{"formula": "Pt-doped Σ3 (112)[11̄0] symmetric tilt grain boundary in bcc Mo", "case": "replacing molybdenum 1.4 Å from the grain-boundary plane, one solute atom for every 0.73 nm²", "xc": "r2SCAN meta-GGA", "remark": "this method missed its lab check", "E_seg vs. substitutional solute in bulk Mo (E_seg < 0: segregation favored) [eV]": -0.62}
{"formula": "H₂SO₄-promoted aqueous-phase hydrolysis of the Si-O linkage in the Si(OH)₃-OSiH₃ cluster representing SiO₂", "case": "microsolvated by 3 additional H2O, c(preassociated etchant) = 1 mol/L, associative path", "xc": "PBE0-D3(BJ)/SMD//B3LYP-D4", "remark": "this method missed its lab check", "activation free energy at 25 °C (largest rise from the reactants or any earlier minimum) [kJ/mol]": 75.0, "common logarithm of the transition-state theory (TST) rate per bond per second with 1 molar pre-associated etchant at 25 °C": -0.3}